DFT results

Calculations on Sc2NbCo5Si2 [P4/mbm, #127] with DFT (r2SCAN) yield a Sc 3d PDOS at EF (states/eV/Sc atom) of 0.28, a Nb 4d PDOS at EF (states/eV/Nb atom) of 0.55, a Co 3d PDOS at EF (states/eV/Co atom) of 0.26 and a Si 3p PDOS at EF (states/eV/Si atom) of 0.17.
With DFT (r2SCAN), we obtain for La3Ni2Ge3 [Cmcm, #63] a La 5d PDOS at EF (states/eV/La atom) of 0.34, a La 4f PDOS at EF (states/eV/La atom) of 0.060, a Ni 3d PDOS at EF (states/eV/Ni atom) of 0.50, a Ge 4s PDOS at EF (states/eV/Ge atom) of 0.010 and a Ge 4p PDOS at EF (states/eV/Ge atom) of 0.40.
Calculations on W3Ir5 [Cmmm, #65] with DFT (r2SCAN) yield an optical reflectivity R at 450 nm of 59 %, an optical reflectivity R at 550 nm of 62 %, an optical reflectivity R at 633 nm of 64 % and an optical reflectivity R at 650 nm of 64 %.
With DFT (r2SCAN), we obtain for Sc3MgO [Cm, #8] a ⟨q_Bader⟩(Sc) of 0.42 e, a ⟨q_Bader⟩(Mg) of 0.37 e and a ⟨q_Bader⟩(O) of -1.56 e.